DFT results

With r2SCAN+rVV10, we obtain for a surface Si atom (bonded to 3 Co and Si, and to I and Ti of the adsorbate; level with the adsorbate-free surface's top heavy atom) beside intact adsorbed TiI4 on bare CoSi2(111), ending in a Si-Co-Si trilayer (coverage 0.91 per nm²) (remark: partly dissociated, with a bond stretched by over 18%; at best metastable, as a reacted form is lower) a length of the shortest silicon–cobalt bond of 2.26 Å, a d_max(Si–Co) of 2.27 Å, a silicon–silicon bond length of 2.59 Å, a Si–I(ads) bond length of 2.83 Å and a Si–Ti(ads) bond length of 3.05 Å.